CdMgSe2 in Pmc2_1 by DD-r²SCANH → calculated largest eigenvalue gap in the neighborhood of the Fermi level 3.254 eV, calculated energy gap between occupied and unoccupied states 3.254 eV
HgF2 in Fm-3m, Zn substituting for Hg, 1 in 16 by HSEsol → calculated largest eigenvalue gap in the neighborhood of the Fermi level 2.762 eV, calculated energy gap between occupied and unoccupied states 2.762 eV